r²SCAN+SOC run on FeB-type titanium monosilicide, Ta_Ti center, doped with 12.5% tantalum (remark: doubtful: the average over energy may be far from the value at the Fermi level itself, and can even change the other way) finished: DOS near EF (about ±0.4 eV) = 0.384 states/eV per atom
BLYP run on O6SnSr2Ti (space group P4/mmm) finished: formation energy from the elements = -2.79 eV per atom
DFT (PBE) run on ScAlGa6O12 (space group P1) finished: cell volume per atom = 11.1 A^3/atom
DFT (PBEsol) run on CdNiSe2 (space group R3m) finished: net magnetization = 0.21 μB/atom
DFT (PBE) run on anti-NiAs-type niobium mononitride (10-10) surface, 5.1-Å-thick slab finished: electron work function = 3.40 eV; vs observed: NbN (phase not stated): work function = 3.92 eV
DFT (LDA) run on Nb2O8SnV (space group Imm2) (remark: doubtful: the cell and its end members may not have kept one structure) finished: enthalpy of mixing ΔH_mix from the Immm end members VSn3O8 and Nb3VO8 = 16.76 meV per atom
DFT (LDA) run on ordered Ba0.25Sr0.75Cl2 (space group Pm-3m) finished: formation energy from the elements = -2.93 eV per atom
DFT (LDA) run on InGa4P4Sb (space group Cm) finished: computed occupied-unoccupied gap = 0.000 eV
PBE+D3(BJ) run on I2Pd5Sc (space group I4/mmm), ultrathin sheet, 2-layer slab finished: energy of cleavage = 0.62 J m-2
DFT (r2SCAN) run on pyrite iridium dioxide, Al_Ir center, doped with 12.5% aluminum finished: unit cell dimension a = 4.851 Å, mean distance between the dopant and its 6 nearest neighbours = 1.942 Å, lattice volume change on a per-atom basis = -1.836 %
DFT (PBEsol) run on AlCu3In2O6 (space group C2/m) finished: bulk modulus B0 = 148 GPa
PBEsol+D3(BJ) run on BiSbSeTe2 (space group Cm), I substituting for Se (3-fold site), 1 in 6 (remark: doubtful: it includes the strain energy of another functional's geometry) finished: substitution energy = -0.18 eV
DFT (PBEsol) run on AlAs2Ga2N (100) surface (space group Imm2), 3.7-Å-thick slab finished: EA = 4.45 eV
DFT (PBEsol) run on F6TiTl2 (11-20) surface (space group P-3m1), 11.8-Å-thick slab finished: surface energy per unit area = 0.16 J m-2
rev-vdW-DF2 run on germanane (germanium monohydride) (space group P-3m1), ultrathin sheet, 3-layer slab finished: electron effective mass m* = 0.04 m_e
DFT (PBEsol) run on ordered In0.4Ga0.6As (space group C2) finished: unit cell dimension a = 13.03 Å, b = 5.846 Å, c = 9.217 Å, mass density = 5.423 g/cc, ⟨dNN⟩ = 2.498 Å, lattice parameter β (conventional cell) = 134.8 °